Computed values

- amorphous In-Ga-Zn oxide (In:Ga:Zn = 1:3:6), O atom (bonded to 3 Ga at 1.84 to 1.93 Å), defect-free, quenched sample 6: r²SCAN (remark: such values missed their lab check; a learned potential made the glass) ¹⁷O C_Q 4.91 MHz, electric field gradient asymmetry parameter 0.07
- amorphous In-Ga mixed oxide with a molar In-to-Ga ratio of 2:1, O atom (bonded to 2 In and 2 Ga at 1.90 to 2.33 Å), undefected host, quenched structure no. 8: r²SCAN (remark: such values missed their lab check; a learned potential made the glass) ¹⁷O C_Q -1.95 MHz, electric field gradient asymmetry parameter 0.44
- amorphous In-Ga-Zn oxide (In:Ga:Zn = 3:1:1), O atom (bonded to 1 In, 1 Ga and 2 Zn; 2.92 Å from the defect) at interstitial H (charge -1; as H on metal; nearest metals In at 1.9 Å, In at 2.2 Å, Ga at 2.8 Å, Zn at 2.9 Å and In at 2.9 Å): r²SCAN (remark: such values missed their lab check; a learned potential made the glass; usually not the lowest form at this charge) ¹⁷O C_Q -3.08 MHz, electric field gradient asymmetry parameter 0.57
- amorphous In-Ga mixed oxide with a molar In-to-Ga ratio of 1:5, O atom (bonded to 1 In and 2 Ga; 2.85 Å from the defect) (the lower in coupling of 2 such) at an O vacancy holding two H (charge +2; as one H on metal and a hydroxyl; the missing O was bonded to 3 Ga; nearest metals Ga at 1.9 Å, Ga at 1.9 Å, Ga at 3.1 Å, Ga at 3.8 Å and Ga at 3.9 Å): HSE06 on r²SCAN geometries (remark: such values missed their lab check; a learned potential made the glass) ¹⁷O C_Q 4.94 MHz
- amorphous multicomponent oxide with In, Ga and Zn cations in a mole ratio of 1:4:1, O atom (bonded to 3 Ga and 1 Zn; 3.47 Å from the defect) at interstitial H (charge -1; as a hydroxyl; nearest metals Ga at 2.4 Å, In at 2.4 Å, Ga at 2.5 Å, Zn at 2.6 Å and Ga at 2.7 Å): r²SCAN (remark: such values missed their lab check; a learned potential made the glass; metals trap two of the electrons, and in HSE06 such forms are almost never as stable as charge +1) ¹⁷O C_Q -1.12 MHz, electric field gradient asymmetry parameter 0.61
- amorphous multicomponent oxide with In, Ga and Zn cations in a mole ratio of 1:2:1, O atom (bonded to 2 Ga and 1 Zn at 1.79 to 2.02 Å), undefected host, quenched structure no. 8: r²SCAN (remark: such values missed their lab check; a learned potential made the glass) ¹⁷O C_Q -5.13 MHz, electric field gradient asymmetry parameter 0.67
- amorphous In-Ga-Zn oxide (In:Ga:Zn = 2:1:2), O atom (bonded to 2 In, 1 Ga and 1 Zn; 3.81 Å from the defect) at interstitial H (charge -1; as a hydroxyl; nearest metals In at 2.7 Å, Zn at 2.7 Å, Zn at 2.7 Å, Ga at 2.9 Å and Zn at 3.0 Å): HSE06 on r²SCAN geometries (remark: such values missed their lab check; a learned potential made the glass; metals trap two of the electrons, and in HSE06 such forms are almost never as stable as charge +1; includes a lasting rearrangement of the glass) ¹⁷O C_Q -2.33 MHz
- amorphous multicomponent oxide with In, Ga and Zn cations in a mole ratio of 3:2:1, O atom (bonded to 3 In and 1 Zn at 2.02 to 2.38 Å), undefected host, quenched structure no. 7: HSE06 on r²SCAN geometries (remark: such values missed their lab check; a learned potential made the glass) ¹⁷O C_Q 3.96 MHz
- amorphous In2O3, O atom (bonded to 4 In; 2.58 Å from the defect) at interstitial H (charge -1; as a hydroxyl; nearest metals In at 2.5 Å, In at 2.7 Å, In at 2.9 Å, In at 2.9 Å and In at 3.1 Å): HSE06 on r²SCAN geometries (remark: such values missed their lab check; a learned potential made the glass; the structure isn't a minimum in HSE06; it may ionize in a larger cell; metals trap two of the electrons, and in HSE06 such forms are almost never as stable as charge +1) ¹⁷O C_Q 4.14 MHz
- amorphous Ga-Zn mixed oxide with a molar Ga-to-Zn ratio of 1:5, O atom (bonded to 2 Ga and 1 Zn; 3.10 Å from the defect) at interstitial H (charge +1; as a hydroxyl; nearest metals Ga at 2.5 Å, Zn at 2.6 Å, Zn at 2.9 Å, Zn at 2.9 Å and Zn at 3.0 Å): r²SCAN (remark: such values missed their lab check; a learned potential made the glass) ¹⁷O C_Q 4.82 MHz, electric field gradient asymmetry parameter 0.74
- amorphous multicomponent oxide with In, Ga and Zn cations in a mole ratio of 2:3:1, O atom (bonded to 2 In and 1 Ga at 2.00 to 2.09 Å), undefected host, quenched structure no. 8: HSE06 on r²SCAN geometries (remark: such values missed their lab check; a learned potential made the glass) ¹⁷O C_Q 3.60 MHz
- amorphous In-Zn oxide (In:Zn = 2:1), O atom (bonded to 2 In and 1 Zn; to 2 In and 2 Zn without the defect; 3.13 Å from the defect) at interstitial H (charge -1; as a hydroxyl; nearest metals In at 2.4 Å, In at 2.7 Å, In at 2.7 Å, In at 3.3 Å and In at 3.4 Å): LAK on r²SCAN geometries (remark: such values missed their lab check; a learned potential made the glass; it may ionize in a larger cell; metals trap two of the electrons, and in HSE06 such forms are almost never as stable as charge +1) ¹⁷O C_Q 2.59 MHz